First-principles data

Formula	Space group	System	Method	Remark	Isotropic component of the aluminum-27 hyperfine interaction [MHz]	²⁷Al anisotropic hyperfine constant b (A∥ = a + 2b) [MHz]
wurtzite AlN	-	complex of a missing N atom and Sc replacing Al (V_N–Sc_Al), charge -1, spin 1, about Cs symmetry, nucleus: Al with 4 N at 1.86 to 1.90 Å, 5.3 Å from the atom with the most spin, mean of 2 alike	PBEsol on HSE06 geometries	the isotropic part lacks core polarization	14.7	0.91
α-Al2O3	R-3c	Y on Al's site next to Y on Al's site, charge +1, spin 1/2, about C1 symmetry, nucleus: Al with 6 O at 1.80 to 2.01 Å, 1.97 Å from the atom with the most spin	r²SCAN on HSE06 geometries	the isotropic part lacks core polarization	-13.8	-0.48